Calculated properties

[DFT-PBEsol] Ni3Co3Si4 (space group Pmm2), neutral vacant Si site (site 2 of 4), 30-atom cell: electronic DOS in a window of about ±0.4 eV centered on the Fermi energy = 0.822 states/eV per atom, spin polarisation near the Fermi level = -24.14 %, total magnetic moment per cell = 5.561 μ_B, maximum site-projected spin moment = 0.761 μ_B
[HISS] Sn5AgSr2 (space group I4mm): electronic DOS in a window of about ±0.4 eV centered on the Fermi energy = 0.339 states/eV per atom
[DFT-PBEsol] TiCuGe (space group P6_3mc): electronic DOS in a window of about ±0.4 eV centered on the Fermi energy = 0.504 states/eV per atom
[DFT-r2SCAN] Al4CuAg3La2 (space group C222), Ba dopant on a La site, 1 in 6: electronic DOS in a window of about ±0.4 eV centered on the Fermi energy = 0.566 states/eV per atom
[HSE03+SOC] PbSn2Nb3Zr3 (space group P-62m): electronic DOS in a window of about ±0.4 eV centered on the Fermi energy = 0.819 states/eV per atom
[DFT (LDA)] AlCr6P (space group Pm-3), neutral Cr on the Al site, 32-atom cell: electronic DOS in a window of about ±0.4 eV centered on the Fermi energy = 0.799 states/eV per atom
[DFT-PBEsol] InZn3Ca4 (space group I4/mmm), neutral vacant Ca site, 32-atom cell (remark: doubtful): electronic DOS in a window of about ±0.4 eV centered on the Fermi energy = 0.664 states/eV per atom
[DFT-r2SCAN] Ba5Ga5Sn (space group P-6m2): electronic DOS in a window of about ±0.4 eV centered on the Fermi energy = 0.370 states/eV per atom
[DFT-r2SCAN] CuAl2Se4 (space group P-42m), neutral Al vacancy, 28-atom cell (remark: doubtful: the average over energy may be far from the value at the Fermi level itself, and can even change the other way): electronic DOS in a window of about ±0.4 eV centered on the Fermi energy = 0.437 states/eV per atom
[DFT-PBEsol] Cu3Pt4 (space group R3), Au dopant on a Pt site (site 1 of 2), 1 in 16: electronic DOS in a window of about ±0.4 eV centered on the Fermi energy = 0.784 states/eV per atom
[DFT-PBEsol] Pt7Rh2 (space group P-31m): electronic DOS in a window of about ±0.4 eV centered on the Fermi energy = 1.559 states/eV per atom
[DFT-HSE06] In5Ni2Zr (space group C2/m), Fe dopant on a Ni site, 1 in 8: electronic DOS in a window of about ±0.4 eV centered on the Fermi energy = 0.263 states/eV per atom, spin polarisation near the Fermi level = -4.62 %, total magnetic moment per cell = 3.006 μ_B, maximum site-projected spin moment = 2.902 μ_B
[DFT-PBEsol] Zn3Ni2Ca (space group P6/mmm), Cu dopant on a Ni site, 1 in 12: electronic DOS in a window of about ±0.4 eV centered on the Fermi energy = 0.471 states/eV per atom
[r²SCAN+SOC] Ca3LaSn12 (space group P4/mmm), neutral Sn-on-Ca antisite (site 2 of 2), 32-atom cell: electronic DOS in a window of about ±0.4 eV centered on the Fermi energy = 0.439 states/eV per atom
[DFT-PBEsol] CaRhSi (space group P4/nmm), In substituting for Si, 1 in 8: electronic DOS in a window of about ±0.4 eV centered on the Fermi energy = 0.504 states/eV per atom
[r²SCAN+rVV10] 2H-TaSe2 (space group P63/mmc): electronic DOS in a window of about ±0.4 eV centered on the Fermi energy = 0.623 states/eV per atom
[DFT-r2SCAN] Al2W3Zr3C4 (space group P-3m1), Hf dopant on a W site (6-fold site), 1 in 12: electronic DOS in a window of about ±0.4 eV centered on the Fermi energy = 0.334 states/eV per atom
[HSEsol] Ca2TiNi3As4 (space group C222) (remark: doubtful: the average over energy may be far from the value at the Fermi level itself, and can even change the other way): electronic DOS in a window of about ±0.4 eV centered on the Fermi energy = 0.331 states/eV per atom
[DFT-HSE06] Ni4Zr3Si4 (space group Immm), neutral interstitial Si, 33-atom cell: electronic DOS in a window of about ±0.4 eV centered on the Fermi energy = 0.291 states/eV per atom
[DFT-PBEsol] half-Heusler NiTiSb: electronic DOS in a window of about ±0.4 eV centered on the Fermi energy = 1.259 states/eV per atom
[DFT-HSE06] Ga9Zn2Ca3 (space group C2/m), In dopant on a Ga site (12-fold site), 1 in 18: electronic DOS in a window of about ±0.4 eV centered on the Fermi energy = 0.284 states/eV per atom
[DFT-PBEsol] Mo3Ag (space group Cmmm): electronic DOS in a window of about ±0.4 eV centered on the Fermi energy = 0.677 states/eV per atom
[DFT-PBEsol] Nb2HfN3 (space group P-6m2), H dopant on a N site (site 1 of 3), 1 in 24: electronic DOS in a window of about ±0.4 eV centered on the Fermi energy = 0.312 states/eV per atom
[DFT-HSE06] Cr3Mn5W4Ge2Si2 (space group Fmm2): electronic DOS in a window of about ±0.4 eV centered on the Fermi energy = 0.484 states/eV per atom